Calculated properties

| Crystal | Method | Energy relative to the P4mm structure [meV/atom] |
|---|---|---|
| orthorhombic perovskite BaO3Ti | PBE | -2.09 |